Calculated properties

According to r2SCAN on r2SCAN+rVV10 geometries, a surface Mo atom (bonded to 10 Mo, and to 2 Cl of the adsorbate; 0.1 Å above the adsorbate-free surface's top heavy atom) beside the adsorbed product of the step MoCl4* → MoCl3* + Cl* (earlier: MoCl5 dissociates at its bond to Cl) on clean Mo(110) (areal coverage of 0.89 per square nanometer) (remark: the product may have lower forms) has a ground-state QTAIM charge of Mo of 0.25 e and a q_Bader(Mo) with the core hole (hole charge included) of -0.17 e.